pristine C54 TiSi2(001), surface Ti atom (bonded to 8 Si, and to Cl of the adsorbate; 0.1 Å above the adsorbate-free surface's top heavy atom; one of 3 alike) beside intact adsorbed BCl3, at a coverage of 0.64/nm² | r²SCAN ΔSCF on r²SCAN+rVV10 geometries (remark: its lab check passed, but had no case like this; the thin slab distorts; the surface is metastable, as it has a lower form) | core-level Ti 2p3/2 binding-energy shift (relative to the substrate's own line): 0.67 eV | initial-state part of the Ti 2p3/2 shift (relative to the substrate's own line): 1.03 eV | final-state (screening) part of the Ti 2p3/2 shift (relative to the substrate's own line): -0.36 eV
bare TiN (100) substrate, surface Ti atom (bonded to 5 N, and to Cl of the adsorbate; level with the adsorbate-free surface's top heavy atom; one of 5 alike) beside the adsorbed product of the step MoCl5 → MoCl4* + Cl*, at a coverage of 0.86/nm² | RPBE ΔSCF on r²SCAN+rVV10 geometries (remark: its lab check passed, but had no case like this; the product may have lower forms) | core-level Ti 2p3/2 binding-energy shift (relative to the substrate's own line): 0.04 eV
OH-terminated anatase TiO2(001) (4.7 terminal OH nm⁻²), Ti atom (in C9H21O6Ti; bonded to 3 O, and to 2 O of the surface) of the adsorbed product of the step O-Ti(OiPr)3* + O3 → O-Ti(OiPr)2(OCMe2-OOOH)* (earlier: Ti(OiPr)4 binds at O-H and loses OiPr as iPrOH), at a coverage of 0.78/nm² | PBEsol ΔSCF on r²SCAN+rVV10 geometries (remark: not checked against measurements; the real surface's full reconstruction is left out; the product may have lower forms; less sure for a transition metal in a compound) | core-level Ti 2p3/2 binding-energy shift (relative to Ti bonded to 4 O in gaseous Ti(OiPr)4): 0.29 eV